1. TaAl3 [I4/mmm], D022 structure, under a constant hydrostatic pressure of 4 GPa, in tension along [001], other stresses relaxed, stress and strain counted from the hydrostatic state: PBEsol (remark: past the first instability in r2SCAN) tensile Cauchy stress σ at a strain of 32.5% 34.9 GPa
2. the reaction 27/2 ScSi(s) + Sc(acac)3(g) → 2 Sc2O3(s) + 21/2 ScH2(s) + 27/2 SiC(s) + 3/2 C(s), acac: acetylacetonate: r2SCAN+rVV10//rev-vdW-DF2 (remark: this method missed its lab check, putting depositions too far uphill) reaction energy (electronic) -27.72 eV, thermodynamic driving force as ΔG of reaction at 200 °C, each gas at 1 bar -26.56 eV, thermodynamic driving force as ΔG of reaction at 300 °C, each gas at 1 bar -25.86 eV, thermodynamic driving force as ΔG of reaction at 400 °C, each gas at 1 bar -25.16 eV
3. gaseous SiBr2, name: dibromosilylene: binary-encounter-Bethe (BEB) theory on G0W0 levels//ωB97X-D3(BJ) (remark: not checked against measurements) electron energy E_max at peak ionization cross section 58 eV
4. the reaction Al(Me-amd)Cl2* → Al(Me-amd)Cl* + Cl* on Al/Cu-terminated η2-CuAl(001) (axes b < c < a), Me-amd: N,N'-dimethylacetamidinate: rev-vdW-DF2 (remark: this method puts whole depositions too far uphill) reaction energy relative to isolated adsorbed species, without coadsorbate interactions -0.54 eV
5. Si vacancy with added 2 H near the interface of HfO2/SiO2 on Si0.75Ge0.25(001) strained to Si, 3.1 Å into the Si0.75Ge0.25 from interface 1, its upper (001) face against SiO2: HSE06 (remark: one site in one model; the defect moves or rebonds away from this site; not checked against measurements) total energy gain from adding 2 free H atoms, charge state -2 throughout 5.21 eV, binding energy w.r.t. 2 gas-phase H atoms (positive when bound), mid-gap Fermi level of Si0.75Ge0.25 6.19 eV, binding energy vs. 2 free H atoms (bound if > 0), Fermi energy at the conduction-band minimum of Si0.75Ge0.25 5.47 eV
6. magnesium aluminium oxide spinel [Fd-3m], P at the Al position (PAl): r2SCAN Bader charge of the P atom in charge state +2 3.73 e, Bader charge of the P atom in charge state 0 2.11 e
7. A-type lanthanum(III) oxide, O-site vacancy complexed with Hf at the La position (VO–HfLa), charge -3, spin 1, on the O site with 4 La at a mean 2.39 Å, about Cs symmetry, nucleus: Hf with 3 O at 2.04 Å, part of the defect, 3.44 Å from the atom with the most spin: PBEsol on HSE06 geometries (remark: the ground state is unsure) net spin within the atom's Voronoi cell 0.129 electrons
8. wet-chemical oxidation by H2O2 of the Si-C bond of Si(OH)F2-CH2SiH3, a molecular cluster representing SiC or SiCO, in water, 3 additional explicit water molecules, 1 M etchant, stepwise oxidation: r2SCAN-D4/SMD//B3LYP-D4 (remark: this method missed its lab check; the change with temperature is unreliable) lg(k/s⁻¹) per bond from Eyring theory at 80 °C and c(etchant) = 1 mol/L -0.5
9. added chlorine atom in amorphous Ta50N32O18, in one cell, at the most stable site, with nearby atoms Ta 2.56, Ta 2.58, O 2.78, O 2.90, O 2.91, Ta 3.13 Å away, without zero-point energy: PBEsol on rescaled r2SCAN geometries (remark: not checked against measurements; a most stable site has a host atom moved to another place, and a lower one may have been missed; a learned potential made the glass) absorption energy per atom at the most stable site relative to Cl2 gas -1.75 eV
10. beta-trisilicon tetranitride, Ti at the Si position complexed with C at the Si position (TiSi–CSi), M_tot = 1 μ_B at q = -1, M_tot = 0 μ_B at q = -2, metastable state at q = -1: r2SCAN (remark: the spin is unsure; from an extrapolated curve; such barriers missed their lab check, and real ones can be far lower) height of the crossing point above the initial-state minimum in the configuration coordinate diagram, hole capture at q = -2 0.63 eV
11. wurtzite gallium mononitride, Mg at the Ga position complexed with Al at the Ga position (MgGa–AlGa), charge 0, spin 1/2, about C1 symmetry, nucleus: N with 3 Ga at 1.90 to 1.91 Å and 1 Mg at 2.05 Å, with the most spin: PBEsol on HSE06 geometries (remark: may not be the lowest state of this charge; not fully relaxed; the cell is far too small for this state; not a gapped ground state in this method) isotropic ¹⁴N hfcc 0.83 MHz, nitrogen-14 anisotropic hyperfine parameter (A∥ − a)/2 1.72 MHz, ¹⁴N nuclear quadrupole coupling constant -1.61 MHz, net spin within the atom's Voronoi cell 0.040 electrons
12. bare Ir(111) surface, band of the symmetric C-H stretch of CH3 bonded to C (the higher in wavenumber of 2 such; one mode per cell) at the reacting site before the step ZnEt* → Zn* + Et* (earlier: ZnEt2 dissociates at its bond to Et), cell area 1.0 nm²: rev-vdW-DF2 (remark: not checked against measurements) IR intensity per cell from the dynamic dipole normal to the surface 3.6 km/mol
13. reaction Ni(EtCp)2(g) + 5 CH3CH2OH(g) → Ni(s) + 5 CH3CHO(g) + 7 C2H4(g): rev-vdW-DF2 (remark: this method missed its lab check, putting depositions too far uphill) reaction energy (electronic) 5.77 eV, thermodynamic driving force as ΔG of reaction at 200 °C, each gas at 1 bar 0.15 eV, thermodynamic driving force as ΔG of reaction at 300 °C, each gas at 1 bar -0.85 eV, thermodynamic driving force as ΔG of reaction at 400 °C, each gas at 1 bar -1.83 eV
14. monoclinic gallia, Zn at the Ga position complexed with N at the O position (ZnGa–NO), lowest-energy structure taken separately for each charge: HSE06 (remark: the pair may not be bound; the supercell may bias an open shell's anisotropy; its two charges lie on unlike sites or axes; not checked against measurements) CTL (-1/-2) referenced to the valence band edge, cell volume changed hydrostatically by -1.5% 3.175 eV, CTL (-1/-2) referenced to the valence band edge, cell volume changed hydrostatically by +1.5% 3.070 eV, (-1/-2) charge transition level above the VBM at -2% biaxial strain in the (001) plane 3.200 eV, (-1/-2) charge transition level above the VBM at +2% biaxial strain in the (001) plane 2.970 eV, (-1/-2) charge transition level above the VBM at -1% strain under uniaxial stress along [100] 3.140 eV, (-1/-2) charge transition level above the VBM at +1% strain under uniaxial stress along [100] 3.102 eV
15. aqueous-phase reaction between CH3C(O)OOH and SiH2(NH2)2 forming CH3COOH and SiH(OH)(NH2)2, non-ionized species at 1 mol·L⁻¹ in pure water, solvent not modeled explicitly: ωB97M-V/C-PCM//B3LYP-D4 (remark: checked against only a few measurements) ΔG of reaction (25 °C) -444.6 kJ mol⁻¹
16. hafnium zirconate (HfZrO4) [Pc], F at the O position complexed with Al at the Hf position (FO–AlHf), polar orthorhombic phase, Hf and Zr in alternate (001) planes, charge -1, spin 1/2, on the O site with 2 Hf and 1 Zr at a mean 2.11 Å, about C1 symmetry, nucleus: F with 1 Al at 1.93 Å, 1 Hf at 2.40 Å and 1 Zr at 2.56 Å, part of the defect, 2.56 Å from the atom with the most spin: r2SCAN on HSE06 geometries (remark: in a test radical the isotropic part was over 25% off the all-electron value) ¹⁹F isotropic hfc constant 49.1 MHz, anisotropic ¹⁹F hyperfine constant b (A∥ = a + 2b) 5.08 MHz